compound	symmetry	system	method	remark	CBM depth below vacuum [eV]
silicon(IV) sulfide (SiS2)	-	2D sheet	DFT (PBEsol)	-	5.10
SnTe2	Pa-3	(110) surface, 7.9 Å film	DFT (PBEsol)	doubtful: the cells may differ in a second way, such as a distortion that only some of them made, so their differences needn't come from the stated change	4.37